evGW0@r2SCAN run on NbRb₃O₄ [I4̄2m], under biaxial strain of +3% in the (100) plane finished: calculated band gap E_g = 5.2 eV
PBEsol run on Co₃NbSi₄ [R3] finished: calculated band gap E_g = 0.0 eV
r2SCAN run on CuHgGe2P3As [P1] finished: calculated band gap E_g = 0.0 eV
HSE06 run on Al₅InSbAs₅ [Pmm2] finished: calculated band gap E_g = 1.2 eV
r2SCAN+rVV10 run on SnMo₂ZrSe₈ [P2/m] finished: calculated band gap E_g = 0.0 eV
HSE06 run on Cu₂EuBaSe₂F₂ [P4mm] (remark: doubtful) finished: calculated band gap E_g = 2.0 eV
HSE06+D3(BJ) run on HfZr₂S₄Se₂ [Cm], in the Zr₂TiS₄Se₂ lattice finished: calculated band gap E_g = 1.2 eV
QSGW run on PbCsGeO₃F [P6̄m2] finished: calculated band gap E_g = 6.2 eV
r2SCAN+rVV10 run on GeSSe [P6₃mc], in the SnSSe lattice finished: calculated band gap E_g = 0.2 eV
HSE06+D3 run on C5H5FBrN [P21/m] finished: calculated band gap E_g = 3.6 eV
r2SCAN run on InCo₄Sc₅ [P4/mmm] finished: calculated band gap E_g = 0.0 eV
HSE06 run on Rb₂Cd₂AsBi [P4mm] finished: calculated band gap E_g = 0.3 eV